{"compound": "polar orthorhombic (Pca21) Hf0.5Zr0.5O2 with La on 6.25% of the cation sites and compensating vacancies on 1.56% of the O sites", "system": "-1% biaxially strained (111) film, disorder represented by a single Hf15Zr15La2O63 SQS, concerted polarization flip, polar and spacer layers exchanging roles", "method": "DFT (LDA)", "remark": "not checked against measurements", "switching barrier [meV per formula unit]": 46.2, "energy of the reversed state relative to the start, with the dopants left in place [meV per formula unit]": 31.5, "spontaneous polarization (half the charge switched along c) [μC/cm²]": 50.8}
{"compound": "wurtzite GaN with Be on 16.7% of the cation sites and Sn on 16.7% of the cation sites", "system": "stress-free, one quasi-random Ga32Be8Sn8N48 cell, uniform polarization reversal through the layered hexagonal structure", "method": "DFT-PBEsol", "remark": "not checked against measurements", "switching barrier [meV per formula unit]": 381.7, "energy of the reversed state relative to the start, with the dopants left in place [meV per formula unit]": 0.7, "spontaneous polarization (half the charge switched along c) [μC/cm²]": 133.5}